Simulation summary

| formula | space group | case | method | remark | density of states within about 0.2 eV of the Fermi level [states/eV per atom] |
|---|---|---|---|---|---|
| C₂Si₃ | Imma | under 1.5 GPa pressure | DFT-HSE06 | doubtful | 0.110 |